DFT results

r2SCAN meta-GGA predicts that a sheet of TiSn4Se10 in C2/m (1 layer) (remark: doubtful: it includes the strain energy of another functional's geometry) has a formation energy of -0.55 eV/atom.
r2SCAN meta-GGA predicts that HfNbIn in I4mm has a formation energy of -0.09 eV/atom.
GGA-PBEsol predicts that Ru2PdNi3GeSi2 in Amm2 has a formation energy of -0.50 eV/atom.
TM predicts that Au3Sn2 in Fdd2 (remark: doubtful: it includes the strain energy of another functional's geometry) has a formation energy of -0.11 eV/atom.
DFT-LDA gives Y3Pd3Si2Ge in P-62m (remark: doubtful: it includes the strain energy of another functional's geometry) a formation energy of -1.00 eV/atom.
optB88-vdW predicts that In2Al5P3Sb4 in R3m (remark: doubtful: it includes the strain energy of another functional's geometry) has a formation energy of -0.27 eV/atom.
GGA-PBEsol gives Sn3SiSe5O3 in C2 a formation energy of -0.48 eV/atom.
r²SCAN+D3(BJ)-ATM gives a two-dimensional crystal of InGa2TeSe2 in Cm (1L) a formation energy of -0.52 eV/atom.
r²SCAN+SOC predicts that Ta4Nb5 in I4/mmm (remark: doubtful: it includes the strain energy of another functional's geometry) has a formation energy of 0.00 eV/atom.
HSE06 hybrid DFT gives RbScGaF7 in Amm2 (remark: doubtful: it includes the strain energy of another functional's geometry) a formation energy of -3.33 eV/atom.
DFT-LDA gives Li2YLuF8 in I-4 (remark: doubtful: it includes the strain energy of another functional's geometry) a formation energy of -3.96 eV/atom.
DFT-LDA predicts that a two-dimensional crystal of Hf4ZrS4Se6 in Cm (1L) (remark: doubtful: it includes the strain energy of another functional's geometry) has a formation energy of -1.41 eV/atom.
r2SCAN meta-GGA predicts that LaCu3P2 in C2/m has a formation energy of -0.70 eV/atom.
optB88-vdW gives a two-dimensional crystal of AgSb2Te4 in R-3m (1L) a formation energy of -0.02 eV/atom.
r²SCAN+rVV10 gives MoSeTe in P63mc a formation energy of -0.50 eV/atom.
GGA-PBEsol predicts that A15 Mo3Ge has a formation energy of -0.20 eV/atom. In experiments on it, the formation enthalpy is -21 kJ/mol.